[r2SCAN meta-GGA] Pd at the symmetric Σ7 [-111] tilt grain boundary on the (321) plane in bcc Mo, Mo substitutional site, 1.8 Å off the boundary plane, 1 solute/0.93 nm² (remark: this method missed its lab check): ΔE_seg (bulk Mo substitutional reference, negative = exothermic segregation) = -0.81 eV